Calculated properties

Calculations on Hf₂Lu₃N₄ (space group C2/m, no. 12) with r²SCAN yield a density of 12.39 g/cm³, a ΔE vs. competing phases of 94 meV per atom, a cohesive energy of 6.74 eV per atom and a Fermi-level density of states of 0.29 per eV per atom.
Calculations on CuKS (space group Cmcm, no. 63) with r2SCAN+rVV10 yield a density of 2.82 g/cm³ and a cohesive energy of 3.56 eV per atom.
Calculations on TaHf₂Ba₂RbO₉ (space group Cmcm, no. 63) with r²SCAN yield a density of 7.79 g/cm³, a ΔE vs. competing phases of 40 meV per atom and a cohesive energy of 6.77 eV per atom.
With r2SCAN+D4, we obtain for BiSbO₂S (space group Pnma, no. 62) a density of 6.53 g/cm³ and a ΔE vs. competing phases of 106 meV per atom.
Calculations on NiPb₂F₆ (space group I4/mmm, no. 139) with r2SCAN+U+rVV10 yield a density of 8.14 g/cm³ and a ΔE vs. competing phases of 7 meV per atom.
With r²SCAN, we obtain for GaReW₂ (space group P4/nmm, no. 129) a density of 17.12 g/cm³, a ΔE vs. competing phases of -5 meV per atom, a cohesive energy of 6.61 eV per atom and a Fermi-level density of states of 0.25 per eV per atom.
Calculations on Rh₄Ru₆La₁₀NaSi₈O (space group Amm2, no. 38) with r²SCAN yield a density of 6.65 g/cm³, a ΔE vs. competing phases of 45 meV per atom, a cohesive energy of 5.65 eV per atom and a Fermi-level density of states of 0.49 per eV per atom.
Calculations on VLiB₃ (space group R3̄m, no. 166) with r²SCAN yield a density of 3.18 g/cm³, a cohesive energy of 5.54 eV per atom and a Fermi-level density of states of 0.277 per eV per atom.
Calculations on InPtLa (space group P6̄2m, no. 189) with r²SCAN yield a density of 10.35 g/cm³, a cohesive energy of 5.11 eV per atom and a Fermi-level density of states of 0.79 per eV per atom.
With r²SCAN, we obtain for CdCo₈MgB₈ (space group P2/c, no. 13) a density of 7.11 g/cm³, a ΔE vs. competing phases of 55 meV per atom, a cohesive energy of 5.22 eV per atom and a Fermi-level density of states of 0.28 per eV per atom.
With r²SCAN, we obtain for La3Ru2Sn3 (space group C2/m) a density of 7.76 g/cm³, a ΔE vs. competing phases of 21 meV per atom, a cohesive energy of 4.95 eV per atom and a Fermi-level density of states of 0.59 per eV per atom.
With r²SCAN, we obtain for Y2NiSi3 (space group Fddd) a density of 4.81 g/cm³, a ΔE vs. competing phases of -24 meV per atom, a cohesive energy of 5.39 eV per atom and a Fermi-level density of states of 0.40 per eV per atom.
Calculations on NaSi₁₃C₁₂H₉ (space group P1, no. 1) with r²SCAN yield a density of 2.18 g/cm³ and a cohesive energy of 5.19 eV per atom.
Calculations on BiAu₂La₄ (space group I4̄2d, no. 122) with r2SCAN+rVV10 yield a density of 8.86 g/cm³, a ΔE vs. competing phases of 89 meV per atom, a cohesive energy of 4.68 eV per atom and a Fermi-level density of states of 0.99 per eV per atom.
Calculations on Zr₇Hf₈BiO₃₂ (space group Cm, no. 8) with r²SCAN yield a density of 8.42 g/cm³, a ΔE vs. competing phases of 50 meV per atom and a cohesive energy of 7.39 eV per atom.
With r²SCAN, we obtain for ZnGeBr₆ (space group C2/c, no. 15) a density of 3.46 g/cm³, a ΔE vs. competing phases of 15 meV per atom and a cohesive energy of 2.48 eV per atom.
Calculations on Nb6Sb3Te11 (space group R3m) with r2SCAN+rVV10 yield a density of 8.03 g/cm³, a cohesive energy of 4.31 eV per atom and a Fermi-level density of states of 0.269 per eV per atom.
Calculations on Nb₃SbSe₆ (space group P6₃22, no. 182) with r2SCAN+rVV10 yield a density of 6.39 g/cm³, a ΔE vs. competing phases of 53 meV per atom, a cohesive energy of 4.79 eV per atom and a Fermi-level density of states of 0.04 per eV per atom.
Calculations on Sc₂PaCsAs₂Te₂ (space group R3̄m, no. 166) with r²SCAN yield a density of 6.23 g/cm³, a ΔE vs. competing phases of 52 meV per atom, a cohesive energy of 4.56 eV per atom and a Fermi-level density of states of 0.34 per eV per atom.
Calculations on BiAu₂ThLa₄ (space group I4/mcm, no. 140) with r2SCAN+rVV10 yield a density of 9.43 g/cm³, a ΔE vs. competing phases of 94 meV per atom, a cohesive energy of 4.87 eV per atom and a Fermi-level density of states of 0.79 per eV per atom.
With r²SCAN, we obtain for filled skutterudite Ru₄BaSb₁₂ a density of 8.06 g/cm³, a ΔE vs. competing phases of -25 meV per atom, a cohesive energy of 3.79 eV per atom and a Fermi-level density of states of 0.38 per eV per atom.
With r2SCAN+rVV10, we obtain for HgAg₂SI₂ (space group Cmc2₁, no. 36) a density of 6.34 g/cm³, a ΔE vs. competing phases of 5 meV per atom and a cohesive energy of 2.44 eV per atom. In experiments on HgAg2SI2 (orthorhombic), the density is 6.35 g/cm³ (X-ray density).
With r2SCANh, we obtain for Zn₆Cu₁₂PbGe₅S₂₄ (space group P1, no. 1) a density of 4.56 g/cm³ and a ΔE vs. competing phases of 38 meV per atom.
Calculations on AuTa₄C₃ (space group P6₃/mmc, no. 194) with r²SCAN yield a density of 15.37 g/cm³, a ΔE vs. competing phases of 28 meV per atom, a cohesive energy of 7.82 eV per atom and a Fermi-level density of states of 0.41 per eV per atom.
Calculations on WZr₇B₁₆ (space group R3̄m, no. 166) with r²SCAN yield a density of 6.80 g/cm³, a ΔE vs. competing phases of 14 meV per atom, a cohesive energy of 7.08 eV per atom and a Fermi-level density of states of 0.12 per eV per atom.
Calculations on Al₂BeSi₂O₈ (space group I4₁/acd, no. 142) with r²SCAN yield a density of 3.64 g/cm³, a ΔE vs. competing phases of 40 meV per atom and a cohesive energy of 6.41 eV per atom.
With r2SCAN+D4, we obtain for PtTe₅ (space group P3̄m1, no. 164) a density of 7.95 g/cm³, a ΔE vs. competing phases of 63 meV per atom and a Fermi-level density of states of 0.20 per eV per atom.
With rev-vdW-DF2, we obtain for La₂Cs₂S₃ (space group R3̄m, no. 166) a density of 4.20 g/cm³, a ΔE vs. competing phases of 46 meV per atom and a Fermi-level density of states of 0.51 per eV per atom.
Calculations on Zn₂Sb₆Te₄Se₅S₂ (space group P3̄m1, no. 164) with r2SCAN+rVV10 yield a density of 5.79 g/cm³, a ΔE vs. competing phases of 53 meV per atom and a cohesive energy of 2.95 eV per atom.
With r²SCAN, we obtain for Zn₂CuTmO₄ (space group P3̄m1, no. 164) a density of 6.79 g/cm³ and a ΔE vs. competing phases of 28 meV per atom.
Calculations on Sn₂Co₆N (space group Fm3̄m, no. 225) with r²SCAN yield a density of 9.54 g/cm³, a ΔE vs. competing phases of 121 meV per atom, a cohesive energy of 4.29 eV per atom and a Fermi-level density of states of 0.43 per eV per atom.
With r2SCAN+rVV10, we obtain for K₄O₅S (space group Cmc2₁, no. 36) a density of 2.36 g/cm³, a ΔE vs. competing phases of 46 meV per atom and a cohesive energy of 3.89 eV per atom.